Compound & Space group & System & Theory & Result \\
\hline
Sc2Sb & P4/nmm & - & PBEsol & DOS near E$_F$ (about ±0.2 eV) 0.875 states/eV per atom \\
Mn$_2$TaTi$_3$ & - & (101) film, film thickness ~11 Å, plane indexed on the ordered lattice, Cu replacing the outermost Mn atoms & PBEsol & DOS near E$_F$ (about ±0.2 eV) 1.005 states/eV per atom \\
ReNb$_3$Se$_8$ & #8 & sheet, 2L & vdW-DF-cx & DOS near E$_F$ (about ±0.2 eV) 0.573 states/eV per atom; largest atomic spin magnetic moment 0.018 Bohr magnetons \\
Rh$_2$Ir & - & (001) film, approximately 11 Å thick, with Ni on the outermost Ir sites & HSE06 & DOS near E$_F$ (about ±0.2 eV) 0.929 states/eV per atom \\
In$_3$ZnAg$_3$(0001) surface & #194 & d$_{slab}$ = 6.7 Å & PBEsol & DOS near E$_F$ (about ±0.2 eV) 0.565 states/eV per atom \\
AuHf$_6$As$_2$(10$\bar{1}$0) surface & #189 & d$_{slab}$ = 19.3 Å & HSE06 & DOS near E$_F$ (about ±0.2 eV) 0.580 states/eV per atom \\
Cu$_5$Ni$_2$Pt(100) surface & #139 & d$_{slab}$ = 5.4 Å & HISS & DOS near E$_F$ (about ±0.2 eV) 0.223 states/eV per atom; near-E$_F$ spin polarization 11.77 %; largest atomic spin magnetic moment 1.047 Bohr magnetons \\
BaAu2ZnIn & I-4m2 & (100) surface, 9.0 Å film & r²SCAN & DOS near E$_F$ (about ±0.2 eV) 0.459 states/eV per atom \\